DFT results

monoclinic Mo2Te3S in #8, atomically thin sheet, 1 ML by DFT (r2SCAN) (remark: doubtful) -> electron affinity 3.63 eV
Ga2TeSe, atomically thin sheet by HSE06@PBE (remark: doubtful) -> electron affinity 3.54 eV
monoclinic Ga2Al3P5(010) in #8, slab thickness = 7.7 Å by DFT (r2SCAN) -> electron affinity 4.20 eV
orthorhombic HfSnO4(100) in #65, slab thickness = 10.2 Å by PW91 -> electron affinity 6.18 eV
monoclinic WMoS3Se in #8, atomically thin sheet, 1 ML by DFT (LDA) (remark: doubtful) -> electron affinity 4.44 eV
rhombohedral KYS2(11-20) in #166, slab thickness = 4.1 Å by DFT-PBE -> electron affinity 2.30 eV
rhombohedral CdGa4As4S(11-20) in #160, slab thickness = 6.0 Å by DFT (LDA) -> electron affinity 4.71 eV
WSeTe, v_Te^{×} center in a sheet, supercell of 36 atoms by DFT-PBE (remark: doubtful) -> electron affinity 4.22 eV
TlSe-type TlInS2(100) in #140, slab thickness = 11.6 Å by DFT (r2SCAN) -> electron affinity 4.73 eV
akimotoite (MgSiO3) in R-3, (11-20) surface, 9.4 Å film by DFT (LDA) -> electron affinity 3.26 eV
trigonal HfSeS in #156, atomically thin sheet, 1 ML by DFT-PBE -> electron affinity 4.96 eV
monoclinic GeCSi6(010) in #8, slab thickness = 3.7 Å by DFT (r2SCAN) -> electron affinity 4.39 eV
monoclinic Al6As2PSb3(010) in #8, slab thickness = 12.5 Å by DFT-PBE -> electron affinity 4.31 eV
rhombohedral WO2 in #160, atomically thin sheet, 4-layer by PBE+D3(BJ) -> electron affinity 5.00 eV
orthorhombic MgSiN2(100), slab thickness = 13.3 Å by DFT-PBE -> electron affinity 2.59 eV
orthorhombic GeAsSe in #52, atomically thin sheet, 2-layer by rev-vdW-DF2 -> electron affinity 4.15 eV
sylvite (KCl), (001) face, slab thickness = 15.6 Å by AM05 (remark: doubtful) -> electron affinity 2.53 eV; vs measured: KCl (Fm-3m): electron affinity 0.38 eV (single crystal, additively coloured crystal with K colloids, 300-450 C, assuming metal work function 2.2 eV, electronic conductivity temperature dependence)
tetragonal TlGaTe2(101) in #140, slab thickness = 5.3 Å by DFT-PBEsol -> electron affinity 4.19 eV
orthorhombic InGaSTe(100) in #31, slab thickness = 8.2 Å by PBE0@PBE -> electron affinity 4.50 eV
LiBr, (001)-oriented film, thickness ≈ 14 Å, Na substituted for the outermost Li by DFT-PBEsol -> electron affinity 1.43 eV
Mo4Se3STe4, atomically thin sheet by DFT-PBEsol (remark: doubtful) -> electron affinity 4.31 eV
ScAlN2, (11-20) film, about 9 Å thick ({110} on the underlying cubic axes), with In for the outermost Al by DFT (r2SCAN) -> electron affinity 3.20 eV
WS2, sheet by DFT (LDA) -> electron affinity 4.02 eV
alpha-quartz GeO2 in P3221, (0001) surface, 7.6 Å film by PBE+D3 -> electron affinity 5.68 eV